InGaZnO4 in the amorphous state, O atom (bonded to 2 Ga; to 3 Ga without the defect; 1.71 Å from the defect) at interstitial H (charge -1; as a hydroxyl; nearest metals Zn at 2.3 Å, Ga at 2.3 Å, Ga at 2.5 Å, Ga at 2.6 Å and Zn at 2.9 Å)
functional: DFT-r2SCAN
remark: such values missed their lab check; a learned potential made the glass; it may ionize in a larger cell; metals trap two of the electrons, and in HSE06 such forms are almost never as stable as charge +1
¹⁷O quadrupole coupling constant (C_Q): -4.53 MHz
quadrupolar asymmetry parameter ηQ: 0.88